First-principles data

## clean, atomically flat fcc Cu(311), 1×1 lateral periodicity
DFT-r2SCAN results
remark: not checked against measurements
interband reflection probability of electrons: 0.00

## NiAl (CsCl-type) (211) plane, no roughness or adsorbates, 1×1 lateral periodicity
DFT-r2SCAN results
remark: not checked against measurements
interband reflection probability of electrons: 0.16

## Si-terminated MnP-type IrSi(101) with a flat, clean surface, cut with its top layer 0.52 Å above the next (Si) layer, termination variant 1, primitive surface cell
DFT-r2SCAN results
remark: not checked against measurements
interband reflection probability of electrons: 0.19

## Al-terminated L10 TiAl(110) with a flat, clean surface, 1×1 lateral periodicity
DFT-r2SCAN results
remark: not checked against measurements
interband reflection probability of electrons: 0.01

## pristine Ru-terminated (111) surface of CsCl-type RuAl, 1×1 lateral periodicity
DFT-r2SCAN results
remark: not checked against measurements; a lower electronic state was found but not used
interband reflection probability of electrons: 0.41

## Cu-terminated C2/m CuAl(100) with a flat, clean surface, cut with its top layer 0.14 Å above the next (Al) layer, primitive surface cell, cell with β = 125°
DFT-r2SCAN results
remark: not checked against measurements
interband reflection probability of electrons: 0.27

## HfSi (FeB-type) (010) plane, no roughness or adsorbates, 1×1 lateral periodicity
DFT-r2SCAN results
remark: not checked against measurements
interband reflection probability of electrons: 0.23